compound; space group; case; functional; remark; result; measured
dititanium carbide; P-3m1, #164; -; AM05; -; volume 13.0 Å^3/atom; -
ZnV2O6; Amm2; (110) surface, 5.6 Å film; r2SCAN meta-GGA; -; ionization energy 7.84 eV; -
YAg2In; -; slab cut parallel to the (110) plane, about 10 Å thick, with Au for the outermost Ag; HSE06 hybrid DFT; -; electronic DOS in a window of about ±0.2 eV centered on the Fermi energy 0.360 states/eV per atom; -
Bi2O2Se; I4/mmm; Pd substituting for Bi, 1 in 10; DFT (PBEsol); -; "calculated max. energy gap near EF 0.904 eV; calculated occupied-unoccupied gap 0.000 eV"; -
TaW; Fd-3m; (311) surface, 3.9 Å film; EAM (force field); -; surface energy σ 2.81 J m⁻²; -
hexagonal tantalum disilicide; -; (11-20) slab, 5.6 Å film; HSEsol; -; electronic DOS in a window of about ±0.2 eV centered on the Fermi energy 0.354 states/eV per atom; -
HfWO4; I41md; (110) surface, 7.2 Å film; r2SCAN+D3(BJ)-ATM; -; surface energy σ 1.48 J m⁻²; -
BaDy2NiO5; Immm; -; DFT (PBEsol); -; "electronic DOS in a window of about ±0.2 eV centered on the Fermi energy 1.510 states/eV per atom; spin polarization P close to the Fermi level -93.98 %; largest on-site spin moment 4.795 Bohr magnetons"; -
SnGe4C; I-4m2, #119; (100) slab, 5.7 Å film, hydrogen-capped; DFT (PBEsol); -; "electronic DOS in a window of about ±0.2 eV centered on the Fermi energy 0.064 states/eV per atom; surface formation energy with respect to the bulk and H2 molecules -0.124 J m⁻²"; -
Ti3Al7; C2/m, #12; (110) slab, 11.2 Å film; r2SCAN+rVV10; doubtful: it includes the strain energy of another functional's geometry; surface energy σ 2.01 J m⁻²; -
CaLa4Se5; I4/m, #87; neutral Ca-on-La antisite, 30-atom cell; DFT (PBEsol); -; electronic DOS in a window of about ±0.4 eV centered on the Fermi energy 0.476 states/eV per atom; -
AgCuSnTe3; P21/m, #11; neutral Cu monovacancy, 24-atom cell, from the pure elements; DFT (PBEsol); -; defect formation enthalpy ΔHf 0.44 eV; -
Ti2AgAl3; R-3m, #166; Si-for-Al substitution, 1 in 12; rMS-RPBEl; -; "electronic DOS in a window of about ±0.4 eV centered on the Fermi energy 0.612 states/eV per atom; spin polarization P close to the Fermi level -25.37 %; largest on-site spin moment 0.632 Bohr magnetons"; -
VWGeSi3; P4mm, #99; (110) slab, 6.8 Å film; r2SCAN meta-GGA; -; work function φ 4.28 eV; -
MgCd2S3; Cmc21, #36; (100) slab, 18.4 Å film; r2SCAN meta-GGA; -; ionization energy 6.61 eV; -
TaFe2Pt; I-4m2, #119; (100) slab, 3.7 Å film; PBEsol+DMFT; -; calculated bandgap energy 0.00 eV; -
zinc tantalate; C2/m, #12; -; HSE06+BSE; -; "ground-state direct-exciton binding energy 0.770 eV; energy of the first bright exciton 4.933 eV; refractive index at 589 nm including excitonic effects 2.105"; -
V5Mn6Ga; C2/m, #12; Sn-for-vanadium substitution (site 2 of 3), 1 in 10; DFT (PBEsol); doubtful: it relaxed to a cell whose proportions differ from the given one's by over 8%; "electronic DOS in a window of about ±0.4 eV centered on the Fermi energy 0.672 states/eV per atom; spin polarization P close to the Fermi level -43.27 %; net spin magnetization integrated over the cell 4.816 Bohr magnetons; largest on-site spin moment 0.834 Bohr magnetons"; -
Sr3AsBi; Pmmn; (100) surface, 4.8 Å film; PET-MAD-S 1.6 (machine-learned potential); -; surface energy σ 0.65 J m⁻²; -
mitrofanovite Pt3Te4; R-3m; Lu substituting for Pt (next to 6 Te), 1 in 21; r2SCAN+SOC; doubtful: it includes the strain energy of another functional's geometry; substitution energy E_sub -1.23 eV; -
LaYRh4Si4; Cmmm, #65; -; r2SCAN meta-GGA; -; "unit-cell edge length a 5.765 Å; b-axis lattice constant 5.767 Å; lattice parameter c 10.20 Å"; -
Ti6PtSn2; P-62m; neutral Pt-on-Ti antisite (14-fold site), 27-atom cell; HLE17; -; electronic DOS in a window of about ±0.4 eV centered on the Fermi energy 1.293 states/eV per atom; -
famatinite-type Cu3SbSe4; -; Hf-for-Sb substitution, 1 in 4; DFT-LDA; -; electronic DOS in a window of about ±0.4 eV centered on the Fermi energy 0.421 states/eV per atom; -
LaPt3Sn; P2, #3; -; HISS; -; electronic DOS in a window of about ±0.4 eV centered on the Fermi energy 0.335 states/eV per atom; -
SrCaZn2Si2; P-3m1, #164; -; r2SCAN meta-GGA; -; ΔHf -0.52 eV per atom; -
Sb4SeTe5; -; neutral Sb monovacancy (next to 2 Se and 4 Te) in a sheet, 20-atom cell, from the pure elements; AM05; doubtful: it includes the strain energy of another functional's geometry; defect formation enthalpy ΔHf 1.67 eV; -
PdNiSb; F-43m, #216; (110) slab, 10.4 Å film; r2SCAN meta-GGA; -; "average distance from each atom to its closest neighbor 2.527 Å; z_max − z_min of the slab's atomic positions 8.293 Å; shortest interatomic contact 2.520 Å"; -
Na2CaZn2O4; C2/m, #12; neutral interstitial Zn, 27-atom cell, from the pure elements; r2SCAN meta-GGA; -; defect formation enthalpy ΔHf 1.88 eV; -
TiTaNb3; P-1, #2; neutral Ti monovacancy, 30-atom cell, from the pure elements; optB88-vdW; doubtful: it includes the strain energy of another functional's geometry; defect formation enthalpy ΔHf 2.72 eV; -
Y2FeGa6; -; (111) film, about 15 Å thick (on the ordered crystal's own axes), with Zn for the outermost Ga; DFT (PBEsol); -; work function φ 3.69 eV; -
rhombohedral indium monoselenide; -; vanadium-for-Se substitution (site 1 of 2), 1 in 14; r2SCAN+D3(BJ)-ATM; -; "calculated max. energy gap near EF 0.334 eV; calculated occupied-unoccupied gap 0.334 eV"; undoped InSe (rhombohedral, R3m): band gap 1.32 eV (indirect)
LaCu2GaGe; P4/nmm; -; DFT (PBEsol); -; ΔHf -0.56 eV per atom; -